Simulation summary

compound, case, theory, remark, result
clean (110) surface of tungsten, "reaction MoCl5 → MoCl4* + Cl* at a full inhibitor layer of benzoic acid (bound by PhCOOH → C7H5O2* + ½ H2; 2.0 per nm²), 1.48 nm² cell", rev-vdW-DF2//r²SCAN+rVV10, "not checked against measurements; the inhibitors move aside, over an unknown barrier", "final-state energy with products adsorbed, relative to reactants at infinite separation -1.24 eV"
amorphous HfO2 with 6.7 OH per nm², "reaction O-H* + ZrCp(NMe2)3 → O-Zr(C5H5)(NMe2)2* + HNMe2 (ZrCp(NMe2)3 = (cyclopentadienyl)tris(dimethylamido)zirconium) at a full inhibitor layer of butanethiol (bound by BuSH + OH* → C4H9S* + H2O; 3.3 per nm²), 1.19 nm² cell", optB88-vdW//r²SCAN+rVV10, "not checked against measurements; a surface atom is drawn up, over an unknown barrier; one patch of a glass that a learned potential made", "final-state energy with products adsorbed, relative to reactants at infinite separation -0.49 eV; E(separated products) − E(separated reactants) -0.06 eV"
"bare TaN(100) (cubic, distorted)", "reaction Ru(dmbd)(CO)3 → RuC9H10O3* (in which its C bonds to the surface's N; Ru(dmbd)(CO)3 = tricarbonyl(2,3-dimethylbutadiene)ruthenium), 1.54 nm² cell", rev-vdW-DF2//r²SCAN+rVV10, not checked against measurements; a structure isn't fully relaxed; its electronic state is in doubt; the ideal slab's distortion is peculiar to this cell, "final-state energy with products adsorbed, relative to reactants at infinite separation -2.29 eV"
pristine TiN(100), "reaction Mo(CO)6 → Mo(CO)5* + CO* at a full inhibitor layer of benzotriazole (bound by benzotriazole → C6H4N3* + ½ H2; 5.0 per nm²), less one molecule per cell,, 1.78 nm² cell", rev-vdW-DF2//r²SCAN+rVV10, not checked against measurements; a structure isn't fully relaxed, "final-state energy with products adsorbed, relative to reactants at infinite separation 1.88 eV"
"hydroxylated monoclinic ZrO2(-111), with 4.5 bridging OH per nm², carrying the product of Ru(dmbd)(CO)3 → Ru(dmbd)(CO)2* + CO", "reaction Ru(dmbd)(CO)2* + H2 → RuH(CO)2(dmbd·H)*, 1.33 nm² cell", HSE06-D3(BJ)//r²SCAN+rVV10, not checked against measurements, "final-state energy with products adsorbed, relative to reactants at infinite separation 0.35 eV"
bare Cu(111), "reaction [C8H17S]* + RuO4 → [C8H17S]ORuO3* at a full inhibitor layer of 1-octanethiol (bound by OctSH → C8H17S* + ½ H2; 6.1 per nm²), 1.48 nm² cell", rev-vdW-DF2//r²SCAN+rVV10, not checked against measurements, "final-state energy with products adsorbed, relative to reactants at infinite separation -0.16 eV"
"Si0.5Ge0.5(100) with OH on each dimer's Si and H on its Ge, on alternate sides of the row", "reaction Ge-H* + MoOCl4 → Ge-Cl* + MoHOCl3, 1.22 nm² cell", optB88-vdW//r²SCAN+rVV10, not checked against measurements; one random arrangement of the alloy, "final-state energy with products adsorbed, relative to reactants at infinite separation -1.06 eV; E(separated products) − E(separated reactants) -0.28 eV; energy cost of desorbing the volatile by-product 0.78 eV"
amorphous InGaZnO4 with 6.9 OH/nm², "reaction O-H* + RuO4 → O-RuO3(OH)*, 1.16 nm² cell", optB88-vdW//r²SCAN+rVV10, not checked against measurements; its electronic state is in doubt; one patch of a glass that a learned potential made; the slab has a lower form, "final-state energy with products adsorbed, relative to reactants at infinite separation -0.04 eV"
Si(100)(2×1) saturated with one NH2/H pair per dimer (all NH2 on one side of the row), "reaction N-H* + MoO2Cl2 → N-MoO2Cl* + HCl at a full inhibitor layer of butanethiol (bound by BuSH + NH2* → C4H9S* + NH3; 3.4 per nm²), less one molecule per cell,, 1.18 nm² cell", rev-vdW-DF2//r²SCAN+rVV10, not checked against measurements, "final-state energy with products adsorbed, relative to reactants at infinite separation 0.04 eV; E(separated products) − E(separated reactants) 0.28 eV"
"Cu2O(100) model of the Cu native oxide, with 5.6 bridging OH sites per nm²", "reaction O-H* + MoO2(acac)2 → O-MoO2(acac)* + Hacac (MoO2(acac)2 = bis(acetylacetonato)dioxomolybdenum), 1.43 nm² cell", optB88-vdW//r²SCAN+rVV10, not checked against measurements, E(separated products) − E(separated reactants) -0.74 eV
amorphous SiO2 with 4.1 OH per nm², "reaction [C2H3O2]* + Mo(MeCp)(CO)2(NO) → [C2H3O2]Mo(MeCp)(CO)(NO)* + CO (Mo(MeCp)(CO)2(NO) = dicarbonyl(methylcyclopentadienyl)(nitrosyl)molybdenum) at a full inhibitor layer of acetic acid (bound by AcOH + OH* → C2H3O2* + H2O; 3.4 per nm²), less one molecule per cell,, 1.45 nm² cell", optB88-vdW//r²SCAN+rVV10, not checked against measurements; one patch of a glass that a learned potential made; the slab has a lower form, "final-state energy with products adsorbed, relative to reactants at infinite separation 0.56 eV"
clean (0001) surface of ruthenium, "reaction Hf(MeCp)2Me2 → Hf(MeCp)2Me* + Me* (Hf(MeCp)2Me2 = dimethylbis(methylcyclopentadienyl)hafnium), 1.57 nm² cell", rev-vdW-DF2//r²SCAN+rVV10, not checked against measurements; other bonds change too, reaction energy to the adsorbed products relative to the separated reactants (annealed surface) -3.76 eV
"amorphous Al2O3 with 7.2 OH per nm², carrying the product of Ru(chd)(CO)3 → Ru(chd)(CO)2* + CO", "reaction Ru(chd)(CO)2* + H2 → Ru(chd)(CO)2(H2) (which leaves the surface), 1.11 nm² cell", HSE06-D3(BJ)//r²SCAN+rVV10, not checked against measurements; one patch of a glass that a learned potential made; the slab has a lower form, "final-state energy with products adsorbed, relative to reactants at infinite separation -0.07 eV; E(separated products) − E(separated reactants) 0.83 eV; energy cost of desorbing the volatile by-product 0.90 eV"
"amorphous WO3 with 4.1 OH per nm² (a model of tungsten's native oxide), carrying the product of O-H* + RuCpEt(CO)2 → O-Ru(C5H5)(CO)2* + C2H6", "reaction Ru(C5H5)(CO)2* + H2 → RuH(CO)2* + CpH, 1.46 nm² cell", r²SCAN+rVV10, not checked against measurements; one patch of a glass that a learned potential made; the precursor's own reaction is doubtful, E(separated products) − E(separated reactants) 1.12 eV
amorphous Si3N4 with 4.3 F and 4.3 NH per nm², "reaction N-H* + Ru(EtCp)2 → N-Ru(EtCp)* + EtCpH (Ru(EtCp)2 = bis(ethylcyclopentadienyl)ruthenium), 1.16 nm² cell", r²SCAN+rVV10, not checked against measurements; its edge-sharing tetrahedra may be unusually reactive; one patch of a glass that a learned potential made; the slab has a lower form, "final-state energy with products adsorbed, relative to reactants at infinite separation 0.62 eV; E(separated products) − E(separated reactants) 2.42 eV; energy cost of desorbing the volatile by-product 1.80 eV"
amorphous Ta2O5 with 4.7 OH/nm² after Mo(cht)(CO)3 → Mo(cht)(CO)2* + CO, "reaction Mo(cht)(CO)2* + H2 → MoH(CO)2(cht·H)* (with further changes of bonds), 1.27 nm² cell", r²SCAN+rVV10, not checked against measurements; one patch of a glass that a learned potential made; other bonds change too; the slab has a lower form, "final-state energy with products adsorbed, relative to reactants at infinite separation 0.41 eV"